Computed values

Na$_3$LiZr$_2$O$_6$ (C2/m, no. 12) by r2SCAN => V/N 11.9 Å^3/atom
Cs$_3$Ru$_2$OCl$_{10}$ (I4/mmm, no. 139), 99Ru Mössbauer parameters by r2SCAN+rVV10 => Ru isomer shift δ (vs. Ru metal) -0.22 mm/s, nuclear quadrupole coupling constant of ruthenium 0.24 mm/s, principal component of the electric field gradient at the ruthenium site 3.09 ×10²¹ V/m², asymmetry parameter η of the Ru EFG tensor 0.00
Ag$_2$BiMnS$_4$ (Pmn2$_1$, no. 31) by r2SCAN => total DOS at the Fermi energy calculated with SOC 0.29 per eV per atom
HgScBr3 (R-3) by r2SCAN+rVV10 shifted to the HSE06 gap => calculated onset–gap separation (E$_{onset}$ − E$_{gap}$) 0.64 eV, optical absorption edge at 10 μm⁻¹ (direct transitions only) 4.12 eV, α at 589 nm (direct transitions only) 0.00 per μm, ideal solar cell efficiency η (thickness L = 0.5 μm, direct absorption) 9.2 %
Ba3Mg2Zn4 (C2/m) by r2SCAN => formation energy -0.13 eV atom⁻¹
La$_2$ScPd$_4$Si$_3$ (P$\bar{4}$m2, no. 115) by r2SCAN => mean La Bader volume 21.5 Å^3, mean Sc Bader volume 11.5 Å^3, mean Pd Bader volume 21.5 Å^3, mean Si Bader volume 17.4 Å^3
Y$_4$SnPS$_2$ (P2/m, no. 10) by r2SCAN => calculated band gap 0.00 eV
Na2ZrTeSe2 (C2/m) by r2SCAN + SOC => VB spin splitting 0.00 meV, valence-band spin-splitting strength α$_v$ 0.00 eV Å, spin-splitting energy ΔE (CB) 0.00 meV, spin-splitting coefficient α$_{CB}$ 0.00 eV Å
Hf$_4$CuGaC$_2$ (P$\bar{6}$m2, no. 187) by r2SCAN => Hf 5d PDOS at E$_F$ (states/eV/Hf atom) 0.66, Cu 3d PDOS at E$_F$ (states/eV/Cu atom) 0.14, Ga 4s PDOS at E$_F$ (states/eV/Ga atom) 0.022, Ga 4p PDOS at E$_F$ (states/eV/Ga atom) 0.23, C 2p PDOS at E$_F$ (states/eV/C atom) 0.10
RbSrNbO4 (P21/m) by r2SCAN => principal component of the electric field gradient at the rubidium site -4.97 ×10²¹ V/m², asymmetry parameter η of the Rb EFG tensor 0.23, magnitude of the Rb quadrupole coupling constant 16.0 MHz, highest zero-field quadrupole resonance frequency of the Rb nuclei 8.09 MHz, principal component of the electric field gradient at the strontium site 2.75 ×10²¹ V/m², asymmetry parameter η of the Sr EFG tensor 0.80
Au$_4$Sn$_2$Bi$_3$ (C2/m, no. 12) by r2SCAN+rVV10 => Au 5d PDOS at E$_F$ (states/eV/Au atom) 0.097, Sn 5s PDOS at E$_F$ (states/eV/Sn atom) 0.075, Sn 5p PDOS at E$_F$ (states/eV/Sn atom) 0.47, Bi 6s PDOS at E$_F$ (states/eV/Bi atom) 0.024, Bi 6p PDOS at E$_F$ (states/eV/Bi atom) 0.65
Sc5Sb4Se (Immm) by r2SCAN => shear elastic modulus 44.7 GPa, Young's modulus 111 GPa, Poisson ratio (ν) 0.24, density 5.37 g cm⁻³, bulk modulus 72.7 GPa, universal anisotropy index A^U 0.72